## Na2LiSi3B3 (P63/mcm), face: (0 0 1)
r²SCAN results
Wulff-averaged surface energy: 1.05 J/m²
fractional area of the dominant set of symmetry-equivalent faces on the Wulff polyhedron: 40 %
Wulff shape flatness: 2.1
Wulff shape elongation: 1
sphericity of the equilibrium crystal shape: 0.85
formation energy ΔEf for a 5 nm crystallite: 0.085 eV per atom

## CsInB2N2 (P-6m2)
r2SCAN+rVV10 results
Wulff-averaged surface energy: 0.31 J/m²
fractional area of the dominant set of symmetry-equivalent faces on the Wulff polyhedron: 82 %
Wulff shape flatness: 8.1
Wulff shape elongation: 1
sphericity of the equilibrium crystal shape: 0.48

## Rb2Ba3RhTa3O13 (Cmcm)
r2SCAN+rVV10 results
Wulff-averaged surface energy: 0.60 J/m²
fractional area of the dominant set of symmetry-equivalent faces on the Wulff polyhedron: 70 %
Wulff shape flatness: 4.22
Wulff shape elongation: 1.01
sphericity of the equilibrium crystal shape: 0.65
formation energy ΔEf for a 5 nm crystallite: -2.834 eV per atom

## cubic spinel CoV2O4
r²SCAN results
Wulff-averaged surface energy: 1.45 J/m²
Wulff shape flatness: 1
Wulff shape elongation: 1
sphericity of the equilibrium crystal shape: 0.95
formation energy ΔEf for a 5 nm crystallite: -2.139 eV per atom

## RbTa2O5F (I-4m2)
r²SCAN results
remark: with most of the surface rearranged
Wulff-averaged surface energy: 0.87 J/m²
Wulff shape flatness: 1
Wulff shape elongation: 1.06
sphericity of the equilibrium crystal shape: 0.95
formation energy ΔEf for a 5 nm crystallite: -2.989 eV per atom

## Ca3TeO6 (R-3)
GGA-PBEsol results
Wulff-averaged surface energy: 1.08 J/m²
fractional area of the dominant set of symmetry-equivalent faces on the Wulff polyhedron: 32 %
Wulff shape flatness: 1.03
Wulff shape elongation: 1
sphericity of the equilibrium crystal shape: 0.95
formation energy ΔEf for a 5 nm crystallite: -2.364 eV per atom

## Ba2HfS4 (I4/mmm)
r2SCAN+rVV10 results
Wulff-averaged surface energy: 0.61 J/m²
fractional area of the dominant set of symmetry-equivalent faces on the Wulff polyhedron: 38 %
Wulff shape flatness: 1.19
Wulff shape elongation: 1
sphericity of the equilibrium crystal shape: 0.88
formation energy ΔEf for a 5 nm crystallite: -2.118 eV per atom

## Ag (P-3m1)
r2SCAN+rVV10 results
remark: with most of the surface rearranged
Wulff-averaged surface energy: 1.00 J/m²
fractional area of the dominant set of symmetry-equivalent faces on the Wulff polyhedron: 36 %
Wulff shape flatness: 1.51
Wulff shape elongation: 1
sphericity of the equilibrium crystal shape: 0.90
formation energy ΔEf for a 5 nm crystallite: 0.201 eV per atom
measured: Ag (Fm-3m): mean surface energy = 1.1 J/m²

## Tl2YSb4O12Cl (R-3)
r2SCAN+rVV10 results
Wulff-averaged surface energy: 0.53 J/m²
fractional area of the dominant set of symmetry-equivalent faces on the Wulff polyhedron: 65 %
Wulff shape flatness: 3.84
Wulff shape elongation: 1
sphericity of the equilibrium crystal shape: 0.69
formation energy ΔEf for a 5 nm crystallite: -1.725 eV per atom

## Al2V4O13 (C2/m)
r²SCAN results
Wulff-averaged surface energy: 0.60 J/m²
fractional area of the dominant set of symmetry-equivalent faces on the Wulff polyhedron: 50 %
Wulff shape flatness: 1.7
formation energy ΔEf for a 5 nm crystallite: -2.620 eV per atom

## La5RhTe4 (C2/m)
r2SCAN+rVV10 results
Wulff-averaged surface energy: 0.58 J/m²
fractional area of the dominant set of symmetry-equivalent faces on the Wulff polyhedron: 61 %
Wulff shape flatness: 1.21
Wulff shape elongation: 1.04
sphericity of the equilibrium crystal shape: 0.80
formation energy ΔEf for a 5 nm crystallite: -1.426 eV per atom

## Sr2Th3Hf5N10 (C2/m)
r²SCAN results
Wulff-averaged surface energy: 1.05 J/m²
fractional area of the dominant set of symmetry-equivalent faces on the Wulff polyhedron: 59 %
Wulff shape flatness: 1.37
Wulff shape elongation: 1.06
sphericity of the equilibrium crystal shape: 0.79
formation energy ΔEf for a 5 nm crystallite: -1.569 eV per atom